DFT results

HSE06+D3 gives C₂₂H₁₈B₂ (P2₁/c) (at 8 GPa) a calculated band gap of 2.33 eV.
DFT (PBEsol) gives Ge₅In₂Sn₃Sr₄Zn₆ (Fmm2) (-0.75% biaxial strain in the (001) plane) an energy relative to the unstrained cell of 0.913 meV/atom and a mean in-plane stress, positive in tension of -0.907 GPa.